Simulation summary

Cu Σ5 (001) twist GB (fcc) with Ag, one solute atom per 0.64 nm²; DFT-PBEsol (remark: the same calculation in r2SCAN missed its lab check); E_seg,min (from a bulk Cu substitutional site, negative if bound) -0.51 eV